DFT results

Crystal  Space group  Functional  ΔH_mix relative to In2Ga3AlAs6 (Cm) and In2B3AlAs6 (Cm) [meV per atom]
Al1 As6 B1 Ga2 In2  Cm, No. 8  DFT-PBEsol  7.603
In2GaB2AlAs6  Cm  DFT-PBEsol  -9.649